Computed values

Crystal & Symmetry & System & Method & Closest Cu···Cu contact [Å] & Closest Cu···Ni contact [Å] & Closest Cu···Si contact [Å] & Closest Ni···Ni contact [Å] & Closest Ni···Si contact [Å] & Closest Si···Si contact [Å] \\
\hline
NiSi2 & Fm-3m & randomly placed Cu atoms on Si sites, 5.8 per 100 lattice sites, or 9% of the Si sites & DFT-PBEsol & 2.63 & 2.38 & 2.47 & 3.55 & 2.22 & 2.59 \\